{"formula": "As1 S1 Sc2", "sg": "P4/nmm", "xc": "DFT (r2SCAN)", "shear modulus [GPa]": 65, "Young's modulus [GPa]": 160}
{"formula": "B33 HfPt", "sg": "Cmcm", "xc": "DFT (r2SCAN)", "bulk modulus [GPa]": 190}
{"formula": "Y2C", "sg": "R-3m", "xc": "DFT-PBEsol", "density [g/cm³]": 4.71, "states at Fermi level [per eV per atom]": 0.63}
{"formula": "La3 S1 Te3", "sg": "R3c", "case": "(02-21) surface", "xc": "r2SCAN+rVV10", "surface energy [J/m2]": 0.6}
{"formula": "CdIn2ZrS6", "sg": "I41/amd", "xc": "hybrid DFT (HSE06)", "theoretical band gap [eV]": 1.7}
{"formula": "MgAlVO4", "sg": "P4122", "xc": "DFT (r2SCAN)", "remark": "the magnetic order is undecided", "largest atomic moment [μB]": 1.52, "magnetisation [T]": 0.00, "lead of parallel spins over the best other order [meV per magnetic atom]": -1}
{"formula": "Li5 N3 Zn2", "sg": "R3m", "xc": "DFT (r2SCAN)", "shear modulus [GPa]": 59, "Young's modulus [GPa]": 145}
{"formula": "Pb3Mg2Se5", "sg": "R-3m", "xc": "r2SCAN+rVV10", "density [g/cm³]": 6.94, "energy above competing phases [meV/atom]": 45, "cohesive energy [eV/atom]": 3.59}
{"formula": "H1 N5 Zr4", "sg": "Cm", "case": "(31-2) surface", "xc": "DFT-PBEsol", "surface energy [J/m2]": 1.4}
{"formula": "Mo1 N4 Ti4", "sg": "I4/m", "xc": "DFT (r2SCAN)", "formation energy [eV/atom]": -1.6}
{"formula": "Mo5 Ru1 V6", "sg": "Immm", "case": "(112) surface", "xc": "DFT (r2SCAN)", "surface energy [J/m2]": 3.2}
{"formula": "Al3 Cu1 O6", "sg": "R-3", "xc": "harmonic phonons (r2SCAN, with PBEsol+U's Born charges)", "lowest optical phonon at Γ (negative if imaginary) by r2SCAN [cm⁻¹]": 189, "highest phonon at Γ without the LO shift by r2SCAN [cm⁻¹]": 783, "lowest phonon among the waves that double the cell (negative if imaginary) by r2SCAN [cm⁻¹]": 96, "most imaginary phonon (negative, or 0 if there is none) by r2SCAN [cm⁻¹]": 0, "top of the phonon spectrum by r2SCAN [cm⁻¹]": 821, "mean phonon frequency by r2SCAN [cm⁻¹]": 465}
{"formula": "Li3Mg5Ti14Si2O32", "sg": "P1", "xc": "r2SCAN+U", "shear modulus [GPa]": 68, "Young's modulus [GPa]": 178}
{"formula": "cuprite (cuprous oxide)", "measured": "density = 6 g/cm³ (cubic), cohesive energy = 1094.4 kJ/mol (298.15 K, atomisation enthalpy at 298 K)", "xc": "r2SCAN+rVV10", "density [g/cm³]": 6.28, "cohesive energy [eV/atom]": 4.19}
{"formula": "GdPaO4", "sg": "I41/amd", "xc": "hybrid DFT (HSE06)", "theoretical least direct gap [eV]": 4.65, "density [g/cm³]": 9.62, "energy above competing phases [meV/atom]": -158}
{"formula": "As1 Ba2 In1 Te2", "sg": "Pnma", "xc": "r2SCAN+rVV10", "volume [Å³/atom]": 36}